DFT results

## cubic perovskite TaKO₃, gallium incorporated on the tantalum sublattice (Ga(Ta)), 1/8 substitution
r²SCAN results
total magnetization of the cell: 2 μB
largest local spin magnetic moment μ_spin: 0.199 μB

## FeSO4F (space group C2/c), Cl substituting for O (site 1 of 2), 1 in 16
MGGAC results
remark: not the ground state
total magnetization of the cell: 19 μB
largest local spin magnetic moment μ_spin: 4.222 μB

## Al₂CuMo (space group P4/mmm), neutral molybdenum vacancy (V(Mo)), 32-atom host supercell
r²SCAN results
remark: doubtful
total magnetization of the cell: 3.196 μB

## KSbO₃ (space group Fd-3m), titanium incorporated on the antimony sublattice (Ti(Sb)), 1/8 substitution
TM results
total magnetization of the cell: 1 μB
largest local spin magnetic moment μ_spin: 0.115 μB

## RaLi₂GeSe₄ (space group I-42m), neutral radium vacancy (V(Ra)), 32-atom host supercell
PBEsol results
remark: doubtful: the moment doesn't fit the electron count, so bands are partly filled on this k-mesh
total magnetization of the cell: 1.121 μB
largest local spin magnetic moment μ_spin: 0.074 μB

## K₂H₂FeOF₅ (space group C2/c), strontium incorporated on the potassium sublattice (Sr(K)), 1/8 substitution
PBEsol results
total magnetization of the cell: 19 μB
largest local spin magnetic moment μ_spin: 3.916 μB

## Ga₈Te₃Se₄S (space group P1), phosphorus incorporated on the selenium sublattice (P(Se)) (site 3 of 4), 1/8 substitution
rVV10 results
remark: doubtful: the moment doesn't fit the electron count, so bands are partly filled on this k-mesh
total magnetization of the cell: 0.545 μB
largest local spin magnetic moment μ_spin: 0.046 μB

## hexagonal GaS, hafnium incorporated on the gallium sublattice (Hf(Ga)), 1/16 substitution
vdW-DF-C09 results
remark: doubtful: the moment doesn't fit the electron count, so bands are partly filled on this k-mesh
total magnetization of the cell: 0.750 μB
largest local spin magnetic moment μ_spin: 0.342 μB

## Ba2AuO2Br (space group R-3m), S substituting for Br, 1 in 4
vdW-DF2 results
total magnetization of the cell: 0.998 μB
largest local spin magnetic moment μ_spin: 0.132 μB

## RbCrS2O8 (space group P-3), Se substituting for S, 1 in 6
mBEEF results
total magnetization of the cell: 9 μB
largest local spin magnetic moment μ_spin: 2.896 μB

## K3Ag3As2 (space group R-3m), Ge substituting for As, 1 in 8
HSE06 results
total magnetization of the cell: 1 μB
largest local spin magnetic moment μ_spin: 0.249 μB

## RhGa₈Se₇ (space group C2/m), pair in the close arrangement
r²SCAN results
remark: doubtful
total magnetization of the cell: 0.444 μB
largest local spin magnetic moment μ_spin: 0.158 μB

## IrRb₂O₂F₄ (space group C2/m), selenium incorporated on the oxygen sublattice (Se(O)), 1/8 substitution
r²SCAN results
total magnetization of the cell: 4 μB
largest local spin magnetic moment μ_spin: 0.555 μB

## Mg3V2O8 (space group Cmce), P substituting for O (site 1 of 3), 1 in 16
rMGGAC results
total magnetization of the cell: 1 μB
largest local spin magnetic moment μ_spin: 0.377 μB

## beta-CsBiS2 (space group P21/c), neutral Cs vacancy, 32-atom cell
r²SCAN results
total magnetization of the cell: 0.999 μB
largest local spin magnetic moment μ_spin: 0.139 μB

## VBiMnO₅ (space group P-1), molybdenum incorporated on the vanadium sublattice (Mo(V)), 1/4 substitution
r²SCAN results
total magnetization of the cell: 1 μB
largest local spin magnetic moment μ_spin: 4.287 μB